Q: What does transition-state theory on r²SCAN+rVV10 give for H2O adsorbed on a full inhibitor layer of benzotriazole (bound by benzotriazole + OH* → C6H4N3* + H2O; 2.1 per nm²) on amorphous SiO2 with 4.1 OH per nm² (1.45 nm² cell, gas at 10 Pa) (remark: this method missed its lab check on layers' densities and losses; one patch of a glass that a learned potential made; the slab has a lower form)?
A: The log10 θeq of the intact molecule at 250 °C, neglecting reactions is -5.9.

Task: estimate the transition-state theory on rev-vdW-DF2//r²SCAN+rVV10 result for trichloro(propyl)silane adsorbed on amorphous Si3N4, surface groups: 4.3 NH2/nm² + 4.3 NH/nm² (1.16 nm² slab cell, gas phase at 10 Pa) (remark: not checked against measurements; one patch of a glass that a learned potential made; the slab has a lower form).
Answer: log10 θeq of the intact molecule at 250 °C, neglecting reactions -8.4

Task: estimate the transition-state theory on HSE06-D3(BJ)//r²SCAN+rVV10 result for Mo(CO)6 adsorbed on a full inhibitor layer of iodoethane (bound by EtI + H* → C2H5* + HI; 4.5 per nm²) on a-Al2O3 with an OH site density of 7.2 sites/nm² (1.11 nm² slab cell, gas phase at 10 Pa) (remark: not checked against measurements; one patch of a glass that a learned potential made; the slab has a lower form; with estimated vibrations).
Answer: log10 θeq of the intact molecule at 250 °C, neglecting reactions -7.0

Task: estimate the transition-state theory on optB88-vdW//r²SCAN+rVV10 result for tricarbonyl(2,3-dimethylbutadiene)ruthenium adsorbed on a full inhibitor layer of pyridine (bound by pyridine → pyridine*; 2.5 per nm²), less one molecule per cell, on clean Ru(0001) (1.57 nm² slab cell, gas phase at 10 Pa) (remark: not checked against measurements; with estimated vibrations).
Answer: log10 θeq of the intact molecule at 250 °C, neglecting reactions 0.0

Task: estimate the transition-state theory on r²SCAN+rVV10 result for HfI4 adsorbed on a full inhibitor layer of acetylacetone (enol) (bound by Hacac → C5H7O2* + ½ H2; 2.7 per nm²) on clean W(110) (1.48 nm² slab cell, gas phase at 10 Pa) (remark: not checked against measurements; with estimated vibrations).
Answer: log10 θeq of the intact molecule at 250 °C, neglecting reactions -9.4

Task: estimate the transition-state theory on HSE06-D3(BJ)//r²SCAN+rVV10 result for H2 adsorbed on a full inhibitor layer of aniline (bound by aniline + OH* → C6H6N* + H2O; 4.2 per nm²) on a-HfO2 with an OH site density of 6.7 sites/nm² (1.19 nm² slab cell, gas phase at 10 Pa) (remark: r2SCAN+rVV10 missed its lab check on layers' densities and losses; one patch of a glass that a learned potential made).
Answer: log10 θeq of the intact molecule at 250 °C, neglecting reactions -9.4